Simulation summary

Formula  Space group  Case  Theory  Remark  Result
gallium(III) nitride (GaN)  -  nitrogen-site arsenic next to lithium at an interstitial site, most favourable atomic arrangement for each defect charge  DFT-r2SCAN  the pair may not be bound; not checked against measurements  V_rel (q = +2, E_F = VBM) 22.8 Å^3; ΔV_rel (q = +2, E_F = E_C) 34.2 Å^3; gradient of formation energy against tensile biaxial strain, (001) plane, charge +2, p-type limit (E_F at VBM) -450 meV/%; minimum ∂E_form/∂ε over orientations, uniaxial tension along [100] with lateral relaxation, charge state +2, Fermi level at E_v -181 meV/%; formation energy change per unit tensile strain under [100] uniaxial stress, highest value over orientations, q = +2, E_F at the valence band maximum -137 meV/%
c-boron nitride  -  boron-site beryllium next to boron-site magnesium, most favourable atomic arrangement for each defect charge  DD-r²SCAN  not checked against measurements  V_rel (q = -1, E_F = VBM) 12.4 Å^3; ΔV_rel (q = -1, E_F = E_C) 11.8 Å^3; lowest (most negative or least positive) strain derivative of the formation energy among defect orientations, (001) biaxial tension, charge state -1, Fermi level at the valence band maximum -526 meV/%; (dE_f/dε_∥)_max over orientations, (001) biaxial strain, tension positive, q = -1, E_F = E_VBM -445 meV/%; minimum ∂E_form/∂ε over orientations, uniaxial tension along [110] with lateral relaxation, charge state -1, Fermi level at E_v -282 meV/%; formation energy change per unit tensile strain under [110] uniaxial stress, highest value over orientations, q = -1, E_F at the valence band maximum -168 meV/%
theta-aluminium oxide  -  chromium at an interstitial site, in the most stable geometry along its diffusion pathway  DFT-HSE06  a rival form or path lies close; not checked against measurements  relaxation volume in charge state 0 17.2 Å^3
4H-carborundum  -  carbon-site boron next to silicon-site vanadium, most favourable atomic arrangement for each defect charge  DFT-HSE06  not checked against measurements  relaxation volume in charge state 0 5.9 Å^3; dE_f/dε for biaxial strain in the (001) plane, tension positive, q = 0 -235 meV/%; strain derivative of the defect formation energy under uniaxial tension along [100], charge state 0 -93 meV/%
monoclinic zirconium oxide  P2₁/c, No. 14  oxygen-site chlorine next to zirconium-site scandium, most favourable atomic arrangement for each defect charge  DFT-HSE06  not checked against measurements  V_rel (q = +2, E_F = VBM) 6.8 Å^3; ΔV_rel (q = +2, E_F = E_C) 5.7 Å^3; gradient of formation energy against tensile biaxial strain, (001) plane, charge +2, p-type limit (E_F at VBM) -105 meV/%; first derivative of the defect formation energy with respect to tensile strain, [100] uniaxial stress, q = +2, Fermi level pinned at the top of the valence band -7 meV/%
zinc(II) oxide (ZnO)  -  zinc-site sodium next to lithium at an interstitial site, most favourable atomic arrangement for each defect charge  DFT-HSE06  not checked against measurements  relaxation volume in charge state 0 9.1 Å^3; dE_f/dε for biaxial strain in the (001) plane, tension positive, q = 0 -79 meV/%; strain derivative of the defect formation energy under uniaxial tension along [100], charge state 0 -22 meV/%
gallium(III) arsenide (GaAs)  -  arsenic-site selenium next to arsenic-site silicon, most favourable atomic arrangement for each defect charge  DFT-r2SCAN  -  relaxation volume in charge state 0 2.2 Å^3; biaxial strain coefficient of the defect formation energy ((001) plane, tensile positive), lowest value over all orientations, charge state 0 -13 meV/%; upper bound over defect orientations of the formation energy change per unit tensile biaxial strain in the (001) plane, defect charge 0 -9 meV/%; lowest slope of formation energy vs. tensile strain among defect orientations, uniaxial stress along [110], charge 0 -7 meV/%; maximum ∂E_form/∂ε over orientations, uniaxial tension along [110] with lateral relaxation, charge state 0 -4 meV/%
baddeleyite-type hafnium dioxide  -  oxygen-site carbon next to hafnium-site yttrium, most favourable atomic arrangement for each defect charge  DFT-r2SCAN  not checked against measurements  relaxation volume in charge state 0 10.2 Å^3